Computed values

α-cristobalite SiO2(101) with 4.9 single silanols per nm², band of the Si-O stretch of O bonded to Hf and Si (mixed with the Hf-O stretch of O bonded to Hf and Si; one mode per cell) at the reacting site after the step O-Hf(OMe)3* + H2O → O-Hf(OH)(OMe)2* + MeOH (earlier: Hf(OMe)4 monomer binds at O-H and loses OMe as MeOH), 1.6 nm² cell | rev-vdW-DF2 (remark: not checked against measurements; the product may have lower forms) | per-cell infrared absorption intensity for light polarized normal to the surface 370 km/mol
monoclinic hafnium dioxide (space group P2₁/c, monoclinic), defect pair of Si at the Hf position and Al at the Hf position (SiHf–AlHf), charge 0, spin 1/2, about C1 symmetry, nucleus: Hf with 7 O at 2.02 to 2.29 Å, 2.15 Å from the atom with the most spin | DD-PBE0 on HSE06 geometries (remark: a lower, rearranged state exists) | Voronoi spin population of the atom -0.003 electrons